Calculated properties

crystal  space group  case  functional  remark  result
TaNbMoMn  F-43m  -  optPBE-vdW  -  electronic DOS in a window of about ±0.4 eV centered on the Fermi energy 0.717 states/eV per atom
Ti2TaSi6  C222  neutral Si vacancy (10-fold site), 36-atom cell, from the pure elements  r²SCAN  -  formation energy 2.78 eV
KTl2Br3  Immm, #71  (010) surface, 16.4 Å thick layer  r²SCAN  -  ionization energy 5.64 eV
Au3Ag2In4  P3m1, #156  -  PET-OMAD-S (machine-learned potential)  -  average volume per atom 22.2 Å³ per atom
ordered ZnS0.4Te0.6  I-4m2, #119  (100) surface, 4.1 Å thick layer  r²SCAN  -  ionization energy 5.32 eV
β-RbCrCl3  -  (100) surface, 12.0 Å thick layer  LDA  not the ground state  CBM depth below vacuum 3.47 eV
In3AlAs4  R-3m  neutral Al-on-As antisite (next to 6 In), 32-atom cell, from the pure elements  HSE  doubtful: it includes the strain energy of another functional's geometry  formation energy 0.72 eV
RbK2H2F  I4/mmm, #139  (110) surface, 8.4 Å thick layer  r²SCAN  -  computed band gap 3.44 eV
In5S7  C2/m, #12  point defect Se_S (site 3 of 4), 1-in-21 replacement  HISS  -  electronic DOS in a window of about ±0.4 eV centered on the Fermi energy 0.104 states/eV per atom
CaRuPtSi2  I-4m2, #119  point defect Ca_i^0, 25-atom supercell  r²SCAN  -  maximum host-atom displacement 1.111 Å
Ti5Pd  Cmmm, #65  point defect W_Ti (site 2 of 3), 1-in-20 replacement  r²SCAN+SOC  -  electronic DOS in a window of about ±0.4 eV centered on the Fermi energy 1.269 states/eV per atom
MgLaCu  P-62m  (10-10) surface, 6.6 Å film  GGA-PBEsol  -  electronic DOS in a window of about ±0.2 eV centered on the Fermi energy 0.963 states/eV per atom
LaNiO6At  P312, #149  point defect La_i^0, 27-atom supercell  r²SCAN  -  total magnetic moment per cell 3 μ_B; maximum local spin moment 0.876 μ_B
Cu7Al3  C2/m, #12  -  HSE  -  electronic DOS in a window of about ±0.2 eV centered on the Fermi energy 0.209 states/eV per atom
ScZr4In5  P4/mmm, #123  (101) surface, 9.3 Å thick layer  HSE  -  computed band gap 0.00 eV
CoAuCuSn3  P-3m1, #164  point defect Pd_Cu, 1-in-6 replacement  r²SCAN+rVV10  -  substitution energy -0.91 eV
Pd6NiAg  P4/mmm, #123  point defect Ni_Pd^0 (next to 2 Ag, 2 Ni and 8 Pd), 32-atom supercell  r²SCAN  -  electronic DOS in a window of about ±0.4 eV centered on the Fermi energy 1.031 states/eV per atom; spin polarisation of the electronic states near the Fermi level -44.35 %; total magnetic moment per cell 11.09 μ_B; maximum local spin moment 1.052 μ_B
HfSn4SSe9  -  Cl substituting for Se (site 2 of 9) in a sheet, 1 in 18  r²SCAN+rVV10  doubtful  E_vac − EF 5.32 eV
ZrTi3Sb2P2  P3m1, #156  point defect V_P^0 (next to 6 Ti), pure-element reservoirs, 32-atom supercell  GGA-PBEsol  -  formation energy 4.62 eV
Ti2VO5  C2/c  Pb substituting for Ti, 1 in 8  vdW-DF-cx  -  total magnetic moment per cell 10 μ_B; maximum local spin moment 2.096 μ_B
NbW  P4/nmm, #129  (001) surface, 6.5 Å thick layer  GGA-PBEsol  -  E_vac − EF 3.96 eV
Ca4Pd3Ag  Pmm2, #25  -  PET-OMAD-S (machine-learned potential)  -  average volume per atom 23.2 Å³ per atom
ordered Si0.5Sn0.5  Pnnm, #58  (010) surface, H-terminated 12.7 Å slab  HSE  -  computed lowest direct bandgap 1.423 eV; excess energy per unit surface area vs. the bulk and free H2 molecules 0.260 J/m2
RhPt4  I4/m, #87  -  SevenNet-l3i5 (machine-learned potential)  -  compression modulus 238 GPa